First-principles data

Within r²SCAN, Ta2Mn3Si (P63/mmc) is found to have a stiffness coefficient c11 of 387 GPa, a stiffness coefficient c12 of 96.8 GPa, a stiffness coefficient c13 of 110 GPa, a stiffness coefficient c33 of 409 GPa and a stiffness coefficient c44 of 117 GPa.

La₂Ni₃ (Cmce, no. 64) was studied in r²SCAN (remark: elastically unstable), where its stiffness coefficient c11 equals 121 GPa, its stiffness coefficient c12 equals 71.3 GPa, its stiffness coefficient c13 equals 67.8 GPa, its stiffness coefficient c22 equals 97.0 GPa, its stiffness coefficient c23 equals 83.1 GPa and its stiffness coefficient c33 equals 102 GPa.

Al₂Ni₃Ti (P3̄m1, no. 164) was studied in r²SCAN, where its stiffness coefficient c11 equals 309 GPa, its stiffness coefficient c12 equals 127 GPa, its stiffness coefficient c13 equals 101 GPa, its stiffness coefficient c33 equals 331 GPa, its stiffness coefficient c44 equals 67.6 GPa and its stiffness coefficient c14 equals 32.4 GPa.

Within r2SCAN+rVV10, Ag2GeTe3 (Imm2) is found to have a stiffness coefficient c44 of 19.3 GPa, a stiffness coefficient c55 of 18.9 GPa and a stiffness coefficient c66 of 7.2 GPa.

As₂Ni₂O₇ (P1, no. 1) was studied in r2SCAN+U, where its stiffness coefficient c45 equals 3.2 GPa, its stiffness coefficient c46 equals 4.5 GPa and its stiffness coefficient c56 equals 9.9 GPa.

Within r2SCAN+rVV10, C₁₂H₁₂N₂O₃ (P1̄, no. 2) is found to have a stiffness coefficient c45 of -0.3 GPa, a stiffness coefficient c46 of 0.9 GPa and a stiffness coefficient c56 of 0.5 GPa.

Ga₂Sn₂Sr₃ (Immm, no. 71) was studied in r²SCAN, where its stiffness coefficient c11 equals 96.9 GPa, its stiffness coefficient c12 equals 16.3 GPa, its stiffness coefficient c13 equals 21.1 GPa, its stiffness coefficient c22 equals 71.8 GPa, its stiffness coefficient c23 equals 17.7 GPa and its stiffness coefficient c33 equals 83.9 GPa.

otavite (CCdO₃) (R3̄c, no. 167) was studied in r²SCAN, where its stiffness coefficient c11 equals 193 GPa, its stiffness coefficient c12 equals 100 GPa, its stiffness coefficient c13 equals 81.2 GPa, its stiffness coefficient c33 equals 107 GPa, its stiffness coefficient c44 equals 36.1 GPa and its stiffness coefficient c14 equals 15.4 GPa.

NiSn₂Sr (Cmcm, no. 63) was studied in r²SCAN, where its stiffness coefficient c44 equals 40.0 GPa, its stiffness coefficient c55 equals 31.9 GPa and its stiffness coefficient c66 equals 28.9 GPa.

LaBO3 (P-1) was studied in r²SCAN, where its stiffness coefficient c45 equals 7.5 GPa, its stiffness coefficient c46 equals -0.7 GPa and its stiffness coefficient c56 equals -14.2 GPa.

AuCaLaRh (Amm2, no. 38) was studied in r²SCAN, where its stiffness coefficient c44 equals 23.3 GPa, its stiffness coefficient c55 equals 25.9 GPa and its stiffness coefficient c66 equals 30.1 GPa.

K₆MnSe₄ (P6₃mc, no. 186) was studied in r2SCAN+rVV10, where its stiffness coefficient c11 equals 40.4 GPa, its stiffness coefficient c12 equals 17.4 GPa, its stiffness coefficient c13 equals 15.8 GPa, its stiffness coefficient c33 equals 27.4 GPa and its stiffness coefficient c44 equals 11.5 GPa.

Sr2FeNpO6 (P21/c) was studied in r2SCAN+U, where its stiffness coefficient c46 equals 1.2 GPa.

Ti4AlAsN2 (P-6m2) was studied in r²SCAN, where its stiffness coefficient c11 equals 291 GPa, its stiffness coefficient c12 equals 95.2 GPa, its stiffness coefficient c13 equals 113 GPa, its stiffness coefficient c33 equals 326 GPa and its stiffness coefficient c44 equals 144 GPa.

Within r²SCAN, P₂RhTi₃ (P4̄m2, no. 115) is found to have a stiffness coefficient c11 of 275 GPa, a stiffness coefficient c12 of 158 GPa, a stiffness coefficient c13 of 108 GPa, a stiffness coefficient c33 of 355 GPa, a stiffness coefficient c44 of 74.9 GPa and a stiffness coefficient c66 of 95.6 GPa.

FeGe₂Ho (P2₁/m, no. 11) was studied in r²SCAN, where its stiffness coefficient c46 equals -1.4 GPa.